At the HSE06 ΔSCF on r2SCAN+rVV10 geometries level, a surface O atom (bonded to Si, and to Mo of the adsorbate; 0.4 Å below the adsorbate-free surface's top heavy atom) beside the adsorbed product of the step O-MoCl4* + HCOOH → O-MoCl3(O2CH)* + HCl (earlier: MoCl5 binds at O-H and loses Cl as HCl) on α-cristobalite SiO2(101) with 4.9 single silanols per nm² (coverage 0.61 per nm²) (remark: its lab check passed, but had no case like this; the product may have lower forms) shows an O 1s core-electron binding energy (CEBE) from the adsorbate-free substrate's vacuum level on a scale anchored to one measured line of 538.60 eV and an O 1s chemical shift referenced to the substrate's own O 1s line of 0.65 eV.